At the r²SCAN+rVV10 level, LiGaPaBr6 (space group P-31c) shows a magnetic moment of 0.1 μB/atom.